Simulation summary

| Compound | Space group | System | Functional | Remark | ΔE_f [eV/atom] |
|---|---|---|---|---|---|
| cubic AgLa2Pb | Fm-3m | - | PET-MAD-S 1.6 (machine-learned potential) | - | -0.53 |
| tetragonal Pt2Sb2Sr | P4/nmm | - | r2SCAN | - | -0.86 |
| rhombohedral ordered Cd0.75Mg0.25Se0.5S0.5 | R3m | (2,2) superlattice | PET-MAD-S 1.6 (machine-learned potential) | - | -0.98 |
| RbAlAs | C2/m | - | rSCAN | doubtful: it includes the strain energy of another functional's geometry | -0.56 |